Calculated properties

MoO6Tl2 (space group I41/acd, tetragonal); r2SCAN; average volume per atom: 13.9 Å^3/atom
GeMoO10V2 (space group P21, monoclinic); r²SCAN+U; average volume per atom: 14.8 Å^3/atom
Ag2O10UW2 (001) surface (space group Pnma, orthorhombic), another termination; r2SCAN; surface energy σ: 0.50 J m⁻²
Co12Zn3InN3 (space group R-3m); r2SCAN; maximum on-site magnetic moment: 1.52 Bohr magnetons; μ_0M: 0.82 T; modulus of the electron spin polarization P(E_F): 54 %; min(E_non-FM) − E_FM: 19 meV per magnetic atom
AgCu3Th2 (space group P6/mmm, hexagonal), neutral copper vacancy (V(Cu)); r2SCAN; change in total supercell magnetisation on introducing a vacancy: 0.00 Bohr magnetons
beta-Mo2O8Zr; HSE06; formation energy per atom: -2.35 eV atom⁻¹
MoO8V2 (space group Cm, monoclinic); r2SCAN; formation energy per atom: -2.32 eV atom⁻¹
Ca4S3Se2Sn (space group R-3m, rhombohedral); r2SCAN; density: 3.59 g/cc; energy above the convex hull of competing phases: 38 meV/atom; cohesive energy of the solid: 4.55 eV atom⁻¹
Sb2V4Zn (space group I4/mcm, tetragonal); r²SCAN+rVV10; maximum on-site magnetic moment: 1.93 Bohr magnetons; μ_0M: 0.00 T; modulus of the electron spin polarization P(E_F): 0.00 %; min(E_non-FM) − E_FM: -169 meV per magnetic atom
PrCuO2 (space group R-3m); r2SCAN; formation energy per atom: -2.42 eV atom⁻¹
CuPt7Sn8Te8 (space group P1, triclinic); r²SCAN+rVV10; average volume per atom: 23.5 Å^3/atom
Hf3NbC4 (space group P63/mmc); PBEsol; bulk elastic modulus: 266 GPa
B4Hf3Pt (space group P-6m2, hexagonal); r2SCAN; formation energy per atom: -0.96 eV atom⁻¹
Al2GeNiO6 (space group R3, rhombohedral); PBE0 (remark: the magnetic order is undecided); magnetization M: 0.00 μB/atom
Al2MgO4 (001) surface (space group Imma, orthorhombic); r2SCAN; surface energy σ: 1.62 J m⁻²; vs experimental value: Al2MgO4 (spinel, Fd-3m): mean surface energy = 1.8 J/m² (surface enthalpy, derived indirectly, oxide melt solution calorimetry)
IrSi2 (space group P-3m1, trigonal); r2SCAN; formation energy per atom: -0.40 eV atom⁻¹
Ag2AlGaO4 (space group Pc, monoclinic); HSE06; average volume per atom: 13.3 Å^3/atom
perovskite CaMnO3 (space group Pnma, orthorhombic); r2SCAN; density: 4.64 g/cc; energy above the convex hull of competing phases: 5 meV/atom; cohesive energy of the solid: 5.39 eV atom⁻¹
Cu4Li3O8 (space group P-1, triclinic); r2SCAN; density: 4.33 g/cc; energy above the convex hull of competing phases: 103 meV/atom; cohesive energy of the solid: 3.90 eV atom⁻¹; density of states at the Fermi level: 0.31 per eV per atom
Al3FeNbSc (space group R-3m, rhombohedral); r2SCAN; formation energy per atom: -0.42 eV atom⁻¹
Ca3O16Sc8Th (001) surface (space group P21, monoclinic); r2SCAN; WF: 3.21 eV
Ca3N2 (space group P-1, triclinic); r2SCAN; average volume per atom: 18.9 Å^3/atom
NaCaP (space group F-43m); r2SCAN; average volume per atom: 25.7 Å^3/atom
As4Cd2SiSn (space group I-4, tetragonal); DD-RSH-CAM with spin-orbit coupling; computed energy band gap: 0.91 eV
Co5Si (space group P4/mmm), (111) surface; r2SCAN; surface energy σ: 2.36 J m⁻²
C6NdSi (space group P6/mmm, hexagonal); r²SCAN+rVV10; modulus of elasticity in shear: 73 GPa; elastic modulus (E): 186 GPa
Se7Ta3 (space group Pmmn, orthorhombic); r²SCAN+rVV10; magnetization M: 0.00 μB/atom
Cu16La15O48Pd (space group Cm, monoclinic); r²SCAN+U; formation energy per atom: -2.13 eV atom⁻¹
Hg3Nb4Re4Ti4 (space group I4/mmm, tetragonal); r2SCAN; modulus of elasticity in shear: 89 GPa; elastic modulus (E): 228 GPa
Cs6Ge8K6O45Si4Ta6 (space group C2, monoclinic); r2SCAN; average volume per atom: 16.6 Å^3/atom
O3RbTi (space group P-1, triclinic); r2SCAN; bulk elastic modulus: 64 GPa
GeIn4Te4 (space group P-3m1, trigonal); r²SCAN+rVV10; bulk elastic modulus: 25 GPa